Calculated properties

With DFT (r2SCAN), we obtain for Al2SiO5 [Cc] a density of 3.98 g/cm³, an energy above competing phases of 89 meV/atom and a cohesive energy of 6.38 eV/atom. In the lab, Al2SiO5 (β) shows a density of 3.25 g/cm³.